Calculated properties

α-cristobalite SiO₂(101) at 4.9 OCH₃/nm², etch step (*O)3Si(OCH3) + HF(g) + HF(g) → (*O)2SiF(OCH3) + *OH + HF(g) (HF breaking the Si-O back bond, with a second HF as the proton's relay), computational cell spanning 1.63 nm² in the surface plane by r2SCAN+rVV10 -> zero-point contribution to the activation barrier measured from the adsorbed reactant -0.05 eV, ΔZPE (separated reactants → TS) 0.11 eV, zero-point energy correction to the co-adsorption energy of the two reactant molecules 0.15 eV, ZPE(separated products) − ZPE(separated reactants) 0.09 eV